{"formula": "PtRh2Te6", "sg": "P-31m", "xc": "r2SCAN+rVV10", "formation energy from the elements [eV atom⁻¹]": -0.46}
{"formula": "LaYRu4P4", "sg": "P4/mmm", "xc": "r2SCAN", "plasma energy [eV]": 4.15, "√⟨v_F²⟩ [×10⁵ m/s]": 5.49, "resistivity–mean free path product (ρλ) [×10⁻¹⁶ Ω m²]": 16.5, "smallest principal plasma frequency [eV]": 3.83, "plasma frequency along the direction where it is highest [eV]": 4.72, "ρλ product along the best axis [×10⁻¹⁶ Ω m²]": 12.7}